DFT results

Formula; Case; Method; Remark; Indium-115 quadrupolar coupling C_Q [MHz]; Asymmetry ηQ of the quadrupole coupling tensor
amorphous ternary oxide containing indium and zinc in a mole ratio of 1 to 3; "In atom (bonded to 5 O; 3.84 Å from the defect) at an O vacancy (charge 0; the missing O was bonded to 2 In and 2 Zn; nearest metals In at 1.7 Å, Zn at 2.3 Å, In at 2.5 Å, Zn at 2.6 Å and Zn at 3.1 Å)"; r2SCAN meta-GGA; "such values missed their lab check, which had only other elements; a learned potential made the glass; it may ionize in a larger cell; includes a lasting rearrangement of the glass"; 230; 0.71